Calculated properties

Compound; Symmetry; System; Theory; Remark; Result
ScAl3N4; Amm2; -; r2SCAN+rVV10; -; "density 3.32 g/cm³; energy above competing phases 208 meV/atom; cohesive energy 5.94 eV/atom"
Co3SnTi2; #164; -; r2SCAN; -; volume 13.7 Å³/atom
NaPd3S4 (110); #223; -; r2SCAN; perhaps lowered by a distortion; surface energy 0.53 J/m2
Co2Lu2NP2; #12; -; r2SCAN; -; "largest atomic moment 1.04 μB; magnetisation 0.28 T; size of the spin polarisation at Fermi level 44 %; lead of parallel spins over the best other order 6 meV per magnetic atom"
P10Zn7; #43; -; HSE06; -; theoretical band gap 2.12 eV
GaSnY2; #11; face: (1 0 -1), rich: Sn; r2SCAN+rVV10; -; "surface energy of the lowest termination of (10−1) at the Sn-rich limit 1.02 J/m²; work function of the lowest termination of (10−1) at the Sn-rich limit 2.84 eV"
P2Pt3S8; #164; -; r2SCAN+rVV10; -; "density 4.88 g/cm³; energy above competing phases 53 meV/atom; cohesive energy 4.21 eV/atom"
CIn2Ti4; #141; -; r2SCAN; -; bulk modulus 129 GPa
Ag2PbS2Te (130); #44; -; r2SCAN+rVV10; -; surface energy 0.40 J/m2
Cd2OTe; #122; chlorine interstitial defect; a hydrogen-like model (on r2SCAN's band mass); a hydrogen-like estimate; "defect's donor level, below the conduction-band bottom 0.01 eV; defect's deepest level, from the nearer band edge 0.01 eV"
N2SbSc3 (10-12); #194; -; r2SCAN+rVV10; -; work function 3.31 eV
L21 Pd2SnTb (110); -; -; RPBE; -; "adsorption energy of C by RPBE 2.705 eV; adsorption energy of CH3 by RPBE 0.75 eV; adsorption energy of C less that of CH3 by RPBE 1.95 eV"
Ag5Ba2LaSe6; #12; -; r2SCAN+rVV10; -; "shear modulus 21 GPa; Young's modulus 55 GPa"
Ag8Bi7Cl40K8Y; #2; -; HSEsol; -; "theoretical least direct gap 3.68 eV; theoretical band gap with spin-orbit coupling 2.86 eV; density 3.51 g/cm³; energy above competing phases 17 meV/atom"
Ga2Mg2N4Sr; #8; neutral vacancy on the gallium sublattice, Ga-rich growth conditions; r2SCAN; -; defect formation energy 6.15 eV
Mo9NiSi6; #121; -; r2SCAN; -; volume 13.9 Å³/atom
B4ScW; #55; -; r2SCAN; -; volume 9.9 Å³/atom
CFeLa2; #71; -; r2SCAN+rVV10; -; energy of formation -0.14 eV/atom
NbSi (211); #62; -; r2SCAN; -; work function 4.18 eV
Cu2SnY2 (201); #127; slab: large; RPBE; -; "adsorption energy of H by RPBE -0.695 eV; adsorption energy of CO by RPBE -1.07 eV; adsorption energy of H less that of CO by RPBE 0.38 eV"
SSc4Se5; #12; -; the study of doping limits (r2SCAN, against HSE06's band edges); -; "n-type doping limit below the conduction-band bottom -0.88 eV; p-type doping limit above the valence-band top 0.24 eV"
Zn5SeS4; I-4m2; -; HSE06+D3; -; net moment 0.00 μB/atom
MgCdSe2; P-4m2; neutral Cd vacancy; r2SCAN+rVV10; -; change of the net moment by a vacancy 0.00 μB
Hf4N8Y3; #12; -; r2SCAN; -; theoretical band gap 0.00 eV